Calculated properties

compound; space group; case; method; remark; result
Rh3Pt; I4/mmm; -; rMS-RPBEl; -; enthalpy of formation 0.0 eV/atom
RhAsSe; P213; -; DFT-HSE06; doubtful: it includes the strain energy of another functional's geometry; enthalpy of formation -0.8 eV/atom
Sb3AsO4F4; P1; -; HSE06+D3(BJ); doubtful: it includes the strain energy of another functional's geometry; mixing energy relative to AsOF and SbOF in the P21 structure 0.226 meV per atom
InGaSTe2; Cc; -; DFT-r2SCAN; -; static dielectric constant 11
LiLa2TaS4O2; P1; -; vdW-DF2; -; volume per atom 22 Å3/atom
ordered ScSi0.5Ge0.5Se3; R3; -; r2SCAN+D3(BJ); -; enthalpy of formation -1.2 eV/atom
ordered Mg0.25Zn0.75Se0.25S0.25Te0.5; Pm; -; DFT-r2SCAN; -; "volumetric mass density 4.743 g/cm^3; average nearest-neighbor distance 2.482 angstrom; lattice parameter a 7.207 angstrom; cell length b 4.159 angstrom; unit-cell edge length c 7.237 angstrom; angle between the a and c axes of the conventional cell 108.8 °"
K3NaW2O8; P-3m1; -; DFT-PBEsol; -; ω_max(Γ) of the simulation cell 941.0 cm⁻¹
BClBrI; P21/m; -; r2SCAN+D3(BJ); without LO-TO splitting; top zone-centre optical mode 879 cm⁻¹
Hf2SnSSe5; P3m1; +0.8% [11-20] uniaxial strain; vdW-DF2; -; "strain energy E_s 0.484 meV per atom; uniaxial stress (+ tensile, − compressive) 0.715 GPa"
BaAlAu2Zn; I-4m2; -; DFT (LDA); -; volume per atom 21 Å3/atom
RbK3Zn2As2H2; Pm; -1.2% uniaxial strain along [001]; evGW@r2SCAN; -; calculated direct band gap 3.405 eV